DFT results

formula & space group & case & method & remark & result \\
\hline
Hf2IrPd & C2/m & (001) surface, 13.3 Å film & SevenNet-0 (machine-learned potential) & - & E$_{surf}$ 1.5 J m-2 \\
(11$\bar{2}$0)-oriented InGa$_{2}$AlP$_{4}$ surface & #156 & 9.8 Å thin film & HSE06 & - & avg. NN distance r$_{NN}$ 2.362 angstrom; vertical distance between the film's topmost and bottommost nuclei 8.684 angstrom; minimum distance between any two atoms 2.288 angstrom \\
Ba2CoN2 & C2/m & - & r2SCAN & - & volume 20 Å³/atom \\
PbFCl-type EuOCl & P4/nmm & F substituting for O, 1 in 8 & HSE06 & doubtful: the run may have ended in a false, metastable or unconverged electronic or spin state & N(E) within ~0.4 eV of E$_{F}$ 0.278 states/eV per atom; spin polarization P close to the Fermi level 100 %; maximum spin magnetic moment on a single atom 6.157 μ_B \\
(100)-oriented ZrGaSe surface & #129 & 5.5 Å thin film & PBEsol & - & work function Φ 4.0 eV \\
(100)-oriented Ge$_{2}$Si surface & #36 & slab thickness 11.8 Å, H-passivated & TASK & - & E$_{vac}$ − E$_{VBM}$ 4.5 eV \\
Ta3Mo & P21/m & (100) surface, 10.6 Å film & r²SCAN+SOC & - & work function Φ 3.9 eV \\
(100)-oriented Ti$_{3}$In surface & #139 & 4.0 Å thin film & r2SCAN & - & work function Φ 3.7 eV \\